r2SCAN+rVV10//rev-vdW-DF2 gives the reaction 22 Mo(s) + MoO2(acac)2(g) → 10 Mo2C(s) + 3 MoO2(s) + 7 H2(g) (acac: acetylacetonate) (remark: this method missed its lab check, putting depositions too far uphill) a ΔE_elec of reaction of -9.15 eV, a Gibbs free energy of reaction at 200 °C and 1 bar partial pressure of each gas of -13.51 eV, a Gibbs free energy of reaction at 300 °C and 1 bar partial pressure of each gas of -14.02 eV and a Gibbs free energy of reaction at 400 °C and 1 bar partial pressure of each gas of -14.58 eV. optB88-vdW//rev-vdW-DF2 gives the reaction Ta(N(CH3)2)5(g) + 2 SiH4(g) → TaSi2(s) + 5 CH3NCH2(g) + 13/2 H2(g) (remark: this method missed its lab check, putting depositions too far uphill) a ΔE_elec of reaction of 5.83 eV, a Gibbs free energy of reaction at 200 °C and 1 bar partial pressure of each gas of -0.85 eV, a Gibbs free energy of reaction at 300 °C and 1 bar partial pressure of each gas of -2.03 eV and a Gibbs free energy of reaction at 400 °C and 1 bar partial pressure of each gas of -3.23 eV. rev-vdW-DF2 gives the reaction Mo(PhEt)2(g) + 8 HCHO(g) → Mo(s) + 8 C2H2(g) + 8 CO(g) + 10 H2(g) (PhEt: ethylbenzene) (remark: this method missed its lab check, putting depositions too far uphill) a ΔE_elec of reaction of 23.00 eV, a Gibbs free energy of reaction at 200 °C and 1 bar partial pressure of each gas of 8.68 eV, a Gibbs free energy of reaction at 300 °C and 1 bar partial pressure of each gas of 6.22 eV and a Gibbs free energy of reaction at 400 °C and 1 bar partial pressure of each gas of 3.74 eV. RPBE//rev-vdW-DF2 predicts that the reaction 2 MoOCl4(g) + 7/2 SiH4(g) → MoSi2(s) + MoO2Cl2(g) + 3/2 SiCl4(g) + 7 H2(g) (remark: this method missed its lab check, putting depositions too far uphill) has a ΔE_elec of reaction of -4.91 eV, a Gibbs free energy of reaction at 200 °C and 1 bar partial pressure of each gas of -6.99 eV, a Gibbs free energy of reaction at 300 °C and 1 bar partial pressure of each gas of -7.38 eV and a Gibbs free energy of reaction at 400 °C and 1 bar partial pressure of each gas of -7.78 eV. optB88-vdW//rev-vdW-DF2 predicts that the reaction Rh(CH2CHCH2)3(g) + 51/4 O2(g) → Rh(s) + 9 CO2(g) + 15/2 H2O(g) (remark: this method missed its lab check, putting depositions too far uphill) has a ΔE_elec of reaction of -54.33 eV, a Gibbs free energy of reaction at 200 °C and 1 bar partial pressure of each gas of -55.54 eV, a Gibbs free energy of reaction at 300 °C and 1 bar partial pressure of each gas of -55.87 eV and a Gibbs free energy of reaction at 400 °C and 1 bar partial pressure of each gas of -56.20 eV. optB88-vdW//rev-vdW-DF2 predicts that the reaction 2 Al3Ti(s) + AlH(CH3)2(g) → 2 TiC(s) + 7 Al(s) + 7/2 H2(g) (remark: this method missed its lab check, putting depositions too far uphill) has a ΔE_elec of reaction of -0.20 eV, a Gibbs free energy of reaction at 200 °C and 1 bar partial pressure of each gas of -1.85 eV, a Gibbs free energy of reaction at 300 °C and 1 bar partial pressure of each gas of -2.08 eV and a Gibbs free energy of reaction at 400 °C and 1 bar partial pressure of each gas of -2.32 eV. RPBE//rev-vdW-DF2 predicts that the reaction Ru(CH3)Cp(CO)2(g) + 2 H2(g) → Ru(s) + 3 C2H4(g) + 2 CO(g) (remark: this method missed its lab check, putting depositions too far uphill) has a ΔE_elec of reaction of 1.48 eV, a Gibbs free energy of reaction at 200 °C and 1 bar partial pressure of each gas of -0.13 eV, a Gibbs free energy of reaction at 300 °C and 1 bar partial pressure of each gas of -0.49 eV and a Gibbs free energy of reaction at 400 °C and 1 bar partial pressure of each gas of -0.83 eV. rev-vdW-DF2 gives the reaction Cu(P(CH3)3)(acac)(g) + 34 Al(CH3)2Cl(g) → CuAl2(s) + 15 AlH(CH3)2(g) + 17 Al(CH3)Cl2(g) + P(CH3)3(g) + CH2CCHCCH(g) + 3/2 C2H2(g) + 2 CO(g) + 16 CH3(g) (acac: acetylacetonate) (remark: this method missed its lab check, putting depositions too far uphill) a ΔE_elec of reaction of 50.70 eV, a Gibbs free energy of reaction at 200 °C and 1 bar partial pressure of each gas of 35.09 eV, a Gibbs free energy of reaction at 300 °C and 1 bar partial pressure of each gas of 32.57 eV and a Gibbs free energy of reaction at 400 °C and 1 bar partial pressure of each gas of 30.03 eV. r2SCAN+rVV10//rev-vdW-DF2 predicts that 4 IrF6 (g) + 11 SiH3CH3 (g) → Ir4Si5 (s) + 6 SiF4 (g) + 11 H2 (g) + 11 CH4 (g) (remark: this method missed its lab check, putting depositions too far uphill) has a ΔE_elec of reaction of -66.90 eV, a Gibbs free energy of reaction at 200 °C and 1 bar partial pressure of each gas of -72.68 eV, a Gibbs free energy of reaction at 300 °C and 1 bar partial pressure of each gas of -73.91 eV and a Gibbs free energy of reaction at 400 °C and 1 bar partial pressure of each gas of -75.16 eV. r2SCAN+rVV10//rev-vdW-DF2 predicts that the reaction 5 Al(C2H5)3(g) + TiI4(g) → TiAl(s) + 4 Al(C2H5)2I(g) + 7 C2H2(g) + 21/2 H2(g) (remark: this method missed its lab check, putting depositions too far uphill) has a ΔE_elec of reaction of 22.21 eV, a Gibbs free energy of reaction at 200 °C and 1 bar partial pressure of each gas of 9.98 eV, a Gibbs free energy of reaction at 300 °C and 1 bar partial pressure of each gas of 7.96 eV and a Gibbs free energy of reaction at 400 °C and 1 bar partial pressure of each gas of 5.91 eV. RPBE//rev-vdW-DF2 predicts that the reaction Ru(Me-amd)2(CO)2(g) + SiH4(g) → RuSi(s) + 2 CH3NCCH2(g) + 2 HCN(g) + 2 CO(g) + 5 H2(g) (Me-amd: N,N'-dimethylacetamidinate) (remark: this method missed its lab check, putting depositions too far uphill) has a ΔE_elec of reaction of 6.13 eV, a Gibbs free energy of reaction at 200 °C and 1 bar partial pressure of each gas of -1.04 eV, a Gibbs free energy of reaction at 300 °C and 1 bar partial pressure of each gas of -2.29 eV and a Gibbs free energy of reaction at 400 °C and 1 bar partial pressure of each gas of -3.55 eV. RPBE//rev-vdW-DF2 predicts that the reaction Pt(acac)2(g) + 1/2 Si2H6(g) → PtSi(s) + 2 CH3C(O)CHCCH2(g) + 1/2 H2(g) + 2 H2O(g) (acac: acetylacetonate) (remark: this method missed its lab check, putting depositions too far uphill) has a ΔE_elec of reaction of 0.40 eV, a Gibbs free energy of reaction at 200 °C and 1 bar partial pressure of each gas of -2.20 eV, a Gibbs free energy of reaction at 300 °C and 1 bar partial pressure of each gas of -2.71 eV and a Gibbs free energy of reaction at 400 °C and 1 bar partial pressure of each gas of -3.22 eV. RPBE//rev-vdW-DF2 gives the reaction Ir(cod)Cp(g) + 26 H2O(g) → Ir(s) + 13 CO2(g) + 69/2 H2(g) (cod: 1,5-cyclooctadiene) (remark: this method missed its lab check, putting depositions too far uphill) a ΔE_elec of reaction of 10.06 eV, a Gibbs free energy of reaction at 200 °C and 1 bar partial pressure of each gas of -6.68 eV, a Gibbs free energy of reaction at 300 °C and 1 bar partial pressure of each gas of -8.90 eV and a Gibbs free energy of reaction at 400 °C and 1 bar partial pressure of each gas of -11.21 eV. r2SCAN+rVV10//rev-vdW-DF2 gives the reaction Co(acac)3(g) + 2 Si2Cl6(g) + 3/2 H2(g) → CoSi(s) + 3 SiCl4(g) + 6 C2H4(g) + 3 CO2(g) (acac: acetylacetonate) (remark: this method missed its lab check, putting depositions too far uphill) a ΔE_elec of reaction of 3.65 eV, a Gibbs free energy of reaction at 200 °C and 1 bar partial pressure of each gas of -2.27 eV, a Gibbs free energy of reaction at 300 °C and 1 bar partial pressure of each gas of -3.42 eV and a Gibbs free energy of reaction at 400 °C and 1 bar partial pressure of each gas of -4.55 eV. optB88-vdW//rev-vdW-DF2 gives the reaction 13/4 [AlCl3]2(g) + TiI4(g) + 13/2 H2(g) → Al3Ti(s) + 13/4 AlCl2I(g) + 1/4 AlI3(g) + 13 HCl(g) (remark: this method missed its lab check, putting depositions too far uphill) a ΔE_elec of reaction of 17.67 eV, a Gibbs free energy of reaction at 200 °C and 1 bar partial pressure of each gas of 13.23 eV, a Gibbs free energy of reaction at 300 °C and 1 bar partial pressure of each gas of 12.34 eV and a Gibbs free energy of reaction at 400 °C and 1 bar partial pressure of each gas of 11.46 eV. rev-vdW-DF2 gives the reaction 4 Al(CH3CH(CH2)CH3)3(g) + 1/2 [RhCl3]2(g) → RhAl(s) + 3 Al(CH3CH(CH2)CH3)2Cl(g) + 6 CH3C(CH2)CH3(g) + 3 H2(g) (remark: this method missed its lab check, putting depositions too far uphill) a ΔE_elec of reaction of -3.27 eV, a Gibbs free energy of reaction at 200 °C and 1 bar partial pressure of each gas of -9.45 eV, a Gibbs free energy of reaction at 300 °C and 1 bar partial pressure of each gas of -10.55 eV and a Gibbs free energy of reaction at 400 °C and 1 bar partial pressure of each gas of -11.66 eV. rev-vdW-DF2 predicts that the reaction Pt(CH3)2(CO)2(g) → Pt(s) + 2 CO(g) + 2 CH3(g) (remark: this method missed its lab check, putting depositions too far uphill) has a ΔE_elec of reaction of 4.14 eV, a Gibbs free energy of reaction at 200 °C and 1 bar partial pressure of each gas of 1.83 eV, a Gibbs free energy of reaction at 300 °C and 1 bar partial pressure of each gas of 1.42 eV and a Gibbs free energy of reaction at 400 °C and 1 bar partial pressure of each gas of 1.01 eV. rev-vdW-DF2 gives the reaction Ru(cymene)(chd)(g) → Ru(s) + 21/2 C(s) + 11/2 CH4(g) (chd: 1,3-cyclohexadiene, cymene: p-cymene) (remark: this method missed its lab check, putting depositions too far uphill) a ΔE_elec of reaction of -5.54 eV, a Gibbs free energy of reaction at 200 °C and 1 bar partial pressure of each gas of -8.63 eV, a Gibbs free energy of reaction at 300 °C and 1 bar partial pressure of each gas of -9.20 eV and a Gibbs free energy of reaction at 400 °C and 1 bar partial pressure of each gas of -9.75 eV. rev-vdW-DF2 predicts that the reaction Ni(acac)2(g) + 2 SiH3N(CH3)2(g) → NiSi2(s) + 2 CH3NCH2(g) + 3 C2H2(g) + 4 CO(g) + 8 H2(g) (acac: acetylacetonate) (remark: this method missed its lab check, putting depositions too far uphill) has a ΔE_elec of reaction of 14.90 eV, a Gibbs free energy of reaction at 200 °C and 1 bar partial pressure of each gas of 3.70 eV, a Gibbs free energy of reaction at 300 °C and 1 bar partial pressure of each gas of 1.75 eV and a Gibbs free energy of reaction at 400 °C and 1 bar partial pressure of each gas of -0.20 eV. r2SCAN+rVV10//rev-vdW-DF2 gives the reaction 2 CoCp(CO)2(g) + 9 AlH3(N(CH3)3)(g) → Co2Al9(s) + 2 CpH(g) + 9 N(CH3)3(g) + 4 CO(g) + 25/2 H2(g) (remark: this method missed its lab check, putting depositions too far uphill) a ΔE_elec of reaction of 0.54 eV, a Gibbs free energy of reaction at 200 °C and 1 bar partial pressure of each gas of -9.75 eV, a Gibbs free energy of reaction at 300 °C and 1 bar partial pressure of each gas of -11.76 eV and a Gibbs free energy of reaction at 400 °C and 1 bar partial pressure of each gas of -13.76 eV. RPBE//rev-vdW-DF2 gives the reaction 4 PtSi(s) + PtF6(g) → 5/2 Pt2Si(s) + 3/2 SiF4(g) (remark: this method missed its lab check, putting depositions too far uphill) a ΔE_elec of reaction of -15.67 eV, a Gibbs free energy of reaction at 200 °C and 1 bar partial pressure of each gas of -15.81 eV, a Gibbs free energy of reaction at 300 °C and 1 bar partial pressure of each gas of -15.84 eV and a Gibbs free energy of reaction at 400 °C and 1 bar partial pressure of each gas of -15.88 eV. RPBE//rev-vdW-DF2 predicts that the reaction 4 RhAl(s) + [Al(N(CH3)2)3]2(g) → 6 AlN(s) + 4 Rh(s) + 3 C(s) + 9 CH4(g) (remark: this method missed its lab check, putting depositions too far uphill) has a ΔE_elec of reaction of -9.38 eV, a Gibbs free energy of reaction at 200 °C and 1 bar partial pressure of each gas of -14.78 eV, a Gibbs free energy of reaction at 300 °C and 1 bar partial pressure of each gas of -15.74 eV and a Gibbs free energy of reaction at 400 °C and 1 bar partial pressure of each gas of -16.67 eV. r2SCAN+rVV10//rev-vdW-DF2 gives the reaction TaF5(g) + 5/3 NH3(g) → TaN(s) + 1/3 N2(g) + 5 HF(g) (remark: this method missed its lab check, putting depositions too far uphill) a ΔE_elec of reaction of 4.43 eV, a Gibbs free energy of reaction at 200 °C and 1 bar partial pressure of each gas of 2.73 eV, a Gibbs free energy of reaction at 300 °C and 1 bar partial pressure of each gas of 2.42 eV and a Gibbs free energy of reaction at 400 °C and 1 bar partial pressure of each gas of 2.10 eV. optB88-vdW//rev-vdW-DF2 gives the reaction 1/2 [RhCl3]2(g) + 3 SiH3Cl(g) → RhSi(s) + 2 SiHCl3(g) + 7/2 H2(g) (remark: this method missed its lab check, putting depositions too far uphill) a ΔE_elec of reaction of -5.75 eV, a Gibbs free energy of reaction at 200 °C and 1 bar partial pressure of each gas of -6.62 eV, a Gibbs free energy of reaction at 300 °C and 1 bar partial pressure of each gas of -6.77 eV and a Gibbs free energy of reaction at 400 °C and 1 bar partial pressure of each gas of -6.93 eV. rev-vdW-DF2 gives the reaction 5/16 Mo3Si(s) + SiHCl3(g) → 3/16 Mo5Si3(s) + 3/4 SiCl4(g) + 1/2 H2(g) (remark: not checked against measurements) a ΔE_elec of reaction of -0.18 eV, a Gibbs free energy of reaction at 200 °C and 1 bar partial pressure of each gas of -0.26 eV, a Gibbs free energy of reaction at 300 °C and 1 bar partial pressure of each gas of -0.27 eV and a Gibbs free energy of reaction at 400 °C and 1 bar partial pressure of each gas of -0.28 eV. RPBE//rev-vdW-DF2 predicts that the reaction 2 Sc(MeCp)3(g) + Al(N(CH3)2)3(g) → Sc2Al(s) + 6 cyclo[C(CH2)CHCHCHCH](g) + 3/2 C2H2(g) + 3 HCN(g) + 9 H2(g) (remark: this method missed its lab check, putting depositions too far uphill) has a ΔE_elec of reaction of 21.07 eV, a Gibbs free energy of reaction at 200 °C and 1 bar partial pressure of each gas of 7.16 eV, a Gibbs free energy of reaction at 300 °C and 1 bar partial pressure of each gas of 4.81 eV and a Gibbs free energy of reaction at 400 °C and 1 bar partial pressure of each gas of 2.44 eV. RPBE//rev-vdW-DF2 predicts that the reaction 16/3 Al3Sc(s) + [Sc(N(CH3)2)3]2(g) → 4 Al4C3(s) + 4/3 ScH2(s) + 6 ScN(s) + 50/3 H2(g) (remark: this method missed its lab check, putting depositions too far uphill) has a ΔE_elec of reaction of -5.97 eV, a Gibbs free energy of reaction at 200 °C and 1 bar partial pressure of each gas of -17.51 eV, a Gibbs free energy of reaction at 300 °C and 1 bar partial pressure of each gas of -19.07 eV and a Gibbs free energy of reaction at 400 °C and 1 bar partial pressure of each gas of -20.67 eV. rev-vdW-DF2 predicts that the reaction W((CH3)3CN)2(N(CH3)2)2(g) → W(s) + 3/2 CH3C(CH2)CH3(g) + 2 CH3NCH2(g) + 2 HCN(g) + 3 H2(g) (remark: this method missed its lab check, putting depositions too far uphill) has a ΔE_elec of reaction of 7.47 eV, a Gibbs free energy of reaction at 200 °C and 1 bar partial pressure of each gas of 1.12 eV, a Gibbs free energy of reaction at 300 °C and 1 bar partial pressure of each gas of 0.01 eV and a Gibbs free energy of reaction at 400 °C and 1 bar partial pressure of each gas of -1.10 eV. r2SCAN+rVV10//rev-vdW-DF2 predicts that the reaction Ru(acac)3(g) + Al(CH3)3(g) + 1/2 H2(g) → RuAl(s) + Hacac(g) + 1/2 CH3CHCHC(CH3)O(g) + 3/2 CH3CCC(CH3)O(g) + 3/2 HCHO(g) + 3/2 CH4(g) + 1/2 H2O(g) (Hacac: acetylacetone (enol), acac: acetylacetonate) (remark: this method missed its lab check, putting depositions too far uphill) has a ΔE_elec of reaction of 2.94 eV, a Gibbs free energy of reaction at 200 °C and 1 bar partial pressure of each gas of -0.39 eV, a Gibbs free energy of reaction at 300 °C and 1 bar partial pressure of each gas of -1.04 eV and a Gibbs free energy of reaction at 400 °C and 1 bar partial pressure of each gas of -1.68 eV. r2SCAN+rVV10//rev-vdW-DF2 predicts that the reaction 0.7234 W(s) + O2(g) → 0.04255 W17O47(s) (remark: not checked against measurements) has a ΔE_elec of reaction of -6.32 eV, a Gibbs free energy of reaction at 200 °C and 1 bar partial pressure of each gas of -5.42 eV, a Gibbs free energy of reaction at 300 °C and 1 bar partial pressure of each gas of -5.24 eV and a Gibbs free energy of reaction at 400 °C and 1 bar partial pressure of each gas of -5.06 eV. optB88-vdW//rev-vdW-DF2 gives the reaction 2 Al(CH3CH(CH2)CH3)3(g) + IrCp(CO)2(g) → IrAl(s) + AlCp(g) + 6 CH3C(CH2)CH3(g) + 2 CO(g) + 3 H2(g) (remark: this method missed its lab check, putting depositions too far uphill) a ΔE_elec of reaction of 4.28 eV, a Gibbs free energy of reaction at 200 °C and 1 bar partial pressure of each gas of -2.95 eV, a Gibbs free energy of reaction at 300 °C and 1 bar partial pressure of each gas of -4.25 eV and a Gibbs free energy of reaction at 400 °C and 1 bar partial pressure of each gas of -5.55 eV. r2SCAN+rVV10//rev-vdW-DF2 predicts that the reaction 2 Ru(dmbd)(CO)3(g) + Si3H8(g) → Ru2Si3(s) + 6 C2H2(g) + 6 CO(g) + 8 H2(g) (dmbd: 2,3-dimethylbutadiene) (remark: this method missed its lab check, putting depositions too far uphill) has a ΔE_elec of reaction of 18.72 eV, a Gibbs free energy of reaction at 200 °C and 1 bar partial pressure of each gas of 5.81 eV, a Gibbs free energy of reaction at 300 °C and 1 bar partial pressure of each gas of 3.51 eV and a Gibbs free energy of reaction at 400 °C and 1 bar partial pressure of each gas of 1.21 eV.